Calculated properties

2H-SnS2 (space group P-3m1, No. 164), under biaxial strain of +1.6% in the (10-10) plane, other dimensions fixed by HSE06+D3 => lowest zone-center optical phonon frequency (negative if imaginary) 200.4 cm-1
Ga3CuP2Se2 (space group P-4m2, No. 115) by WC (remark: without LO-TO splitting) => highest-frequency Γ mode without LO–TO splitting 363 cm-1
LaK2CsI6 (space group R3, No. 146) by SevenNet-0 (machine-learned potential) => incompressibility 7 GPa
GaAu2LuS4 (space group I-4, No. 82) by DFT-HSE06 => theoretical VBM–CBM gap 1.78 eV
Ti4ZnInN2 (space group P-6m2), -3% uniaxial strain along [1-100], other dimensions held by PET-MAD-S 1.6 (machine-learned potential) => strain energy per atom 10.40 meV per atom, applied uniaxial stress (σ > 0 for tension) -8.280 GPa
TiHfMg2O6 (space group R3, No. 146) by HISS => theoretical VBM–CBM gap 6.21 eV
Tl2PdF6 (space group Fm-3m, No. 225), -0.75% [110] uniaxial strain by DFT-PBEsol => lowest zone-center optical phonon frequency (negative if imaginary) 38.91 cm-1, ⟨ε_∞⟩ 3.141, directionally averaged long-wavelength refractive index 1.772
Nb2TaZr (space group Fm-3m, No. 225) by DFT-r2SCAN => electronic density of states near the Fermi level (within about 0.2 eV) 1.566 states/eV per atom, mean magnitude of the group velocity on the Fermi surface 4.614 10⁵ m/s, direction-averaged Drude plasma frequency 7.617 eV, bulk resistivity × MFP, directional mean 4.599 10⁻¹⁶ Ω m²
Sc2ZnSeS3 (space group Cm, No. 8) by DFT-r2SCAN => ⟨d⟩ from the Sc site to its 4 NNs 2.482 Å
SnCuHf (space group P63mc, No. 186), +2% [1-100] uniaxial strain by DFT-PBEsol => volume 18.1 A^3/atom
Al2CO (space group R-3m, No. 166) by PET-OMat-S (machine-learned potential) => isotropic shear modulus μ (Hill approximation) 117.7 GPa, VRH Young's modulus 290.6 GPa, C11 352.9 GPa, C12 106.1 GPa, C13 85.70 GPa, C33 382.5 GPa
Ga2B4As3Sb3 (space group P3m1), +2% biaxial strain in the (0001) plane by M08-SO => theoretical VBM–CBM gap 2.87 eV
B4AlN2As3 (space group R3m, No. 160) by WC => theoretical VBM–CBM gap 0.00 eV
HgCN2 (space group R-3m, No. 166) by vdW-DF2 (remark: doubtful) => directional harmonic mean hole mass ⟨1/m_h*⟩⁻¹ 0.845 m₀
Ca2Pb2IBr7 (space group Cm, No. 8) by rVV10 => lowest zone-center optical phonon frequency (negative if imaginary) 22.28 cm-1
Au2Cs2Se3S (space group Amm2, No. 38) by DFT-HSE06 => CBM effective mass 0.54 m₀